Crystal & Case & Method & Remark & Result \\
\hline
fluorine atom adsorbed on the (100) surface of rhodium & least strongly bound atom of the F adlayer (5.2 nm⁻², 3 per cell), lowest-energy site, other adatoms remaining on the surface & rev-vdW-DF2 & - & height h of F above the top atoms of the bare surface 1.60 Å; nearest-neighbor F–Rh distance 2.09 Å; nearest-neighbor F–F distance between this atom and the rest of the layer 2.81 Å; F Bader charge -0.57 e \\
surface-bound F atom on a slab of CoSi$_{2}$(110) with Co and Si in the top layer & least strongly bound atom of the F adlayer (9.9 nm⁻², 8 per cell), lowest-energy site, other adatoms remaining on the surface & rev-vdW-DF2 & the layer reconstructs the surface, and other reconstructions may be lower; metastable, as a structure with a displaced host atom lies lower & height h of F above the top atoms of the bare surface 1.53 Å; nearest-neighbor F–Si distance 1.62 Å; nearest-neighbor F–F distance between this atom and the rest of the layer 2.49 Å; F Bader charge -0.80 e \\